Calculated properties

| Formula | Space group | Case | Theory | Remark | Result |
|---|---|---|---|---|---|
| monoclinic HfO₂ | P2₁/c | arsenic substituting for oxygen (As_O), O site with CN = 3, charge q = +5, As off-site after optimization, akin to a close interstitial–vacancy pair, carrier scattering excluded, defect conc. 1E20/cm³ | HSE06 (partly with r²SCAN force constants) + T-matrix and Boltzmann transport | the same calculation in r2SCAN missed its lab check on dopants that give free carriers; the defect's scattering is probably a little low; the host's anharmonic force constants fit less well than usual | mean defect scattering rate of 1.5 THz phonons 21 ns⁻¹; mean defect scattering rate of 2 THz phonons 120 ns⁻¹; mean defect scattering rate of 3 THz phonons 150 ns⁻¹; mean defect scattering rate of 4 THz phonons 160 ns⁻¹; mean defect scattering rate of 6 THz phonons 200 ns⁻¹; mean defect scattering rate of 8 THz phonons 200 ns⁻¹ |
| cassiterite (SnO₂) | - | nickel in an interstitial position (Niᵢ), q = +2, S = 2/2, without phonon–carrier scattering, n_def = 1×10²⁰ cm⁻³ | r²SCAN + T-matrix and Boltzmann transport | this method missed its lab check on dopants that give free carriers; the defect's scattering is probably a little low; leaves out scattering by the defect's spin or reorientation | mean defect scattering rate of 1.5 THz phonons 2.0 ns⁻¹; mean defect scattering rate of 2 THz phonons 7.6 ns⁻¹; mean defect scattering rate of 3 THz phonons 68 ns⁻¹; mean defect scattering rate of 4 THz phonons 86 ns⁻¹; mean defect scattering rate of 6 THz phonons 120 ns⁻¹; mean defect scattering rate of 8 THz phonons 120 ns⁻¹ |
| 4H-SiC | P6₃mc | cobalt in an interstitial position (Coᵢ), 4H polytype, charge +1, 2 unpaired electrons, no free-carrier scattering, 1e20 defects/cm³ | HSE06 (partly with r²SCAN force constants) + T-matrix and Boltzmann transport | the same calculation in r2SCAN missed its lab check on dopants that give free carriers; the defect's scattering is probably a little low; leaves out scattering by the defect's spin or reorientation | mean defect scattering rate of 2 THz phonons 0.39 ns⁻¹; mean defect scattering rate of 3 THz phonons 2.6 ns⁻¹; mean defect scattering rate of 4 THz phonons 15 ns⁻¹; mean defect scattering rate of 6 THz phonons 190 ns⁻¹; mean defect scattering rate of 8 THz phonons 88 ns⁻¹; mean defect scattering rate of 12 THz phonons 110 ns⁻¹ |
| rhombohedral ZnInGaO₄ | R3m | lead substituting for gallium (Pb_Ga), modeled as ordered, q = +1 defects at 1E20/cm³, no phonon scattering by electrons or holes | r²SCAN + T-matrix and Boltzmann transport | this method missed its lab check on dopants that give free carriers; the defect's scattering is probably a little low; the real, disordered material conducts heat much less well | mean defect scattering rate of 0.5 THz phonons 0.033 ns⁻¹; mean defect scattering rate of 1 THz phonons 0.71 ns⁻¹; mean defect scattering rate of 1.5 THz phonons 6.9 ns⁻¹; mean defect scattering rate of 2 THz phonons 47 ns⁻¹; mean defect scattering rate of 3 THz phonons 59 ns⁻¹; mean defect scattering rate of 4 THz phonons 37 ns⁻¹ |
| beta-Si₃N₄ | - | phosphorus substituting for silicon (P_Si), q = -3, P relaxed off-site to a vacancy–interstitial-like geometry, no electron–phonon scattering, defect density 1e20 cm⁻³ | r²SCAN + T-matrix and Boltzmann transport | this method missed its lab check on dopants that give free carriers; the defect's scattering is probably a little low; this method makes the pure crystal's conductivity far too high | mean defect scattering rate of 2 THz phonons 0.85 ns⁻¹; mean defect scattering rate of 3 THz phonons 9.1 ns⁻¹; mean defect scattering rate of 4 THz phonons 24 ns⁻¹; mean defect scattering rate of 6 THz phonons 210 ns⁻¹; mean defect scattering rate of 8 THz phonons 210 ns⁻¹; mean defect scattering rate of 12 THz phonons 210 ns⁻¹ |
| GaP | - | boron in an interstitial position (Bᵢ), charge state +1, free-carrier scattering neglected, defect concentration 1 × 10²⁰ cm⁻³ | r²SCAN + T-matrix and Boltzmann transport | this method missed its lab check on dopants that give free carriers; the defect's scattering is probably a little low | mean defect scattering rate of 0.5 THz phonons 0.097 ns⁻¹; mean defect scattering rate of 1 THz phonons 2.6 ns⁻¹; mean defect scattering rate of 1.5 THz phonons 90 ns⁻¹; mean defect scattering rate of 2 THz phonons 80 ns⁻¹; mean defect scattering rate of 3 THz phonons 68 ns⁻¹ |
| AlSb | - | cobalt substituting for aluminum (Co_Al), q = -1, S = 3/2, without phonon–carrier scattering, n_def = 1×10²⁰ cm⁻³ | PBEsol (partly with r²SCAN force constants) + T-matrix and Boltzmann transport | the same calculation in r2SCAN missed its lab check on dopants that give free carriers; the defect's scattering is probably a little low; leaves out scattering by the defect's spin or reorientation | mean defect scattering rate of 0.5 THz phonons 0.032 ns⁻¹; mean defect scattering rate of 1 THz phonons 0.73 ns⁻¹; mean defect scattering rate of 1.5 THz phonons 6.8 ns⁻¹; mean defect scattering rate of 2 THz phonons 16 ns⁻¹; mean defect scattering rate of 3 THz phonons 7.4 ns⁻¹ |